When a C–vacancy defect pair (C_O–V_O) in α-aluminium oxide (charge +1, spin 1/2, about C1 symmetry, nucleus: O with 4 Al at 1.87 to 1.98 Å, 2.82 Å from the atom with the most spin) is calculated with r2SCAN on HSE06 geometries (remark: in a test radical the isotropic part was over 25% off the all-electron value), the Fermi contact hyperfine coupling a_iso of ¹⁷O is -10.4 MHz and the axial component of the ¹⁷O hyperfine tensor, (A∥ − A_iso)/2 is -3.23 MHz. We ran HSE06 hybrid DFT on Si-site Cr (Cr_Si) in alpha-quartz silicon dioxide (P3221) (charge -2, spin 2, about C2 symmetry, nucleus: O with 2 Si at 1.60 to 1.63 Å, 3.47 Å from the atom with the most spin, mean of 2 alike) and found that its Fermi contact hyperfine coupling a_iso of ¹⁷O is -0.13 MHz, its axial component of the ¹⁷O hyperfine tensor, (A∥ − A_iso)/2 is -0.27 MHz, its ¹⁷O quadrupolar coupling constant C_Q is -5.37 MHz, its η is 0.34, its Voronoi spin population of the atom is 0.003 electrons and its atomic p spin population ρ_p (PAW sphere) is 0.001 electrons. When a H–H defect pair (H_i–H_i) in orthorhombic HfO2 (hafnium dioxide) (Pca21) (charge +1, spin 1/2, about C1 symmetry, nucleus: O with 4 Hf at 2.12 to 2.21 Å, 2.55 Å from the atom with the most spin) is calculated with DD-PBE0 on HSE06 geometries (remark: this charge is never the stable one; the electron may be partly the host's own), the Fermi contact hyperfine coupling a_iso of ¹⁷O is -14.9 MHz, the axial component of the ¹⁷O hyperfine tensor, (A∥ − A_iso)/2 is -4.16 MHz, the ¹⁷O quadrupolar coupling constant C_Q is -1.38 MHz and the Voronoi spin population of the atom is 0.039 electrons.